Simulation summary

crystal, space group, system, method, work function [eV]
monoclinic RuNiGeSi(001) surface, P2_1, 13.9-Å-thick slab, DFT (PBEsol), 4.3